r2SCAN with spin–orbit coupling predicts that valence-band holes in GaAl₇O₁₂ (space group R3̄, rhombohedral) has a Seebeck coefficient at 300 K (doping 1e+18 per cm³) of 745 μV/K, a Seebeck coefficient at 300 K (doping 1e+19 per cm³) of 547 μV/K, a Seebeck coefficient at 300 K (doping 1e+20 per cm³) of 349 μV/K and a Seebeck coefficient at 300 K (doping 1e+21 per cm³) of 155 μV/K.
r2SCAN+U and HSE06 predicts that CuCr4TiSe8 (space group F-43m) has a static dielectric constant of 16.1.
r2SCAN+rVV10 gives CsSCN (space group Pnma, orthorhombic) (remark: without LO-TO splitting) a highest zone-center phonon frequency of 2094 cm-1.
r2SCAN+rVV10 gives CsOsH₂Br₈ (space group P1̄, triclinic) a highest phonon frequency of 2027 cm-1, a highest longitudinal phonon frequency at gamma of 2027 cm-1, a mean phonon frequency of 248 cm-1, a Debye temperature of the mean phonon frequency of 475 K, a widest phonon gap of 1428 cm-1 and a zero point energy of 46.0 meV/atom.